Calculated properties

When the LiF(100) (Fm-3m)/MgMoN2(10-12) (P6_3/mmc) heterojunction is calculated with r2SCAN+rVV10 with HSE06 band edges, the valence-band offset (film minus the substrate) is -6.16 eV and the conduction-band offset (film minus the substrate) is 4.41 eV.

We ran r2SCAN+rVV10 on InP(110) (F-43m) covered by TlSe(110) (I4/mcm) and found that its work per unit area to separate the interface into two free surfaces is 0.590 J/m2, its shortest interfacial contact distance is 2.76 Å and its interface dipole Δ is -0.930 eV.

We ran r2SCAN+rVV10 on InGaP2(100) (P-4m2) [zincblende (110)] covered by YScO3(001) (Pnma) and found that its work per unit area to separate the interface into two free surfaces is 1.51 J/m2, its shortest interfacial contact distance is 1.92 Å and its interface dipole Δ is -1.29 eV.

We ran r2SCAN+rVV10 on LiF(100) (Fm-3m) covered by Y2BiO2(001) (I4/mmm) (remark: this method failed a lab check: work of separation) and found that its work per unit area to separate the interface into two free surfaces is 0.206 J/m2.

When the MgSiN2(100) (Pna2_1)/Ge(100) (Fd-3m) heterojunction is calculated with r2SCAN+rVV10 with HSE06 band edges, the valence-band offset (film minus the substrate) is -2.10 eV and the conduction-band offset (film minus the substrate) is 2.82 eV.

We ran r2SCAN+rVV10 on TaN(100) (Fm-3m) covered by TiGe2(111) (Fddd), lattice match 2 and found that its work per unit area to separate the interface into two free surfaces is 1.75 J/m2, its shortest interfacial contact distance is 2.59 Å and its ΔΦ (film relative to the substrate) is 1.42 eV.

When Te2O5(10-1) (P2_1) covered by BeO(11-20) (P6_3mc), lattice match 3 is calculated with r2SCAN+rVV10, the work per unit area to separate the interface into two free surfaces is 1.22 J/m2, the shortest interfacial contact distance is 1.57 Å and the interface dipole Δ is 0.228 eV.

We ran r2SCAN+rVV10 with HSE06 band edges on Au(111)/ML PbI2 (remark: this method failed a lab check: a barrier's change between two contacts, against spectra) and found that its Schottky barrier height for holes is 2.32 eV.

When ErAuSn(110) (F-43m) covered by HfB2(0001) (P6/mmm) is calculated with r2SCAN+rVV10, the shortest interfacial contact distance is 2.82 Å and the interface dipole Δ is 0.841 eV.

We ran r2SCAN+rVV10 on monolayer WSSe (S side down) on TiC(100) and found that its energy per unit area to separate the interface into unrelaxed slabs is 0.440 J/m2, its equilibrium interlayer distance deq is 3.11 Å, its WF of the contact is 4.67 eV and its vacuum-level shift ΔE_vac upon sheet adsorption is -0.742 eV.

When Si(110) (Fd-3m) covered by K(110) (Im-3m) is calculated with r2SCAN+rVV10 (remark: this method failed a lab check: work of separation), the work per unit area to separate the interface into two free surfaces is 1.14 J/m2.

We ran r2SCAN+rVV10 on BeS(100) (F-43m) covered by Ti2AlC(0001) (P6_3/mmc) and found that its shortest interfacial contact distance is 2.29 Å and its interface dipole Δ is -1.16 eV.

When the AlInN2(010) (Pmc2_1) [wurtzite (10-10)]/BN(100) (F-43m) heterojunction is calculated with r2SCAN+rVV10 with HSE06 band edges, the valence-band offset (film minus the substrate) is -0.924 eV and the conduction-band offset (film minus the substrate) is -4.20 eV.

We ran r2SCAN+rVV10 with HSE06 band edges on the BiVO4(010) (Pbcn)/Sb2Te3(0001) (R-3m) heterojunction and found that its valence-band offset (film minus the substrate) is -2.99 eV and its conduction-band offset (film minus the substrate) is 0.351 eV.

We ran r2SCAN+rVV10 with HSE06 band edges on Cmcm Sr2Ta2O7(010) on I-42d CuInSe2(110) and found that its valence-band offset (film minus the substrate) is -3.28 eV and its conduction-band offset (film minus the substrate) is 0.335 eV.

When Ir(001) on ZrO2(210) (polar orthorhombic hafnia structure) is calculated with r2SCAN+rVV10 with HSE06 band edges, the Schottky barrier height for electrons is 2.73 eV.